[PET-OMAD-S (machine-learned potential)] In2GaAlN2P2 (Pm, no. 6): mixing energy relative to Ga3AlN2P2 and In3AlN2P2 in the R3m structure = -10.21 meV per atom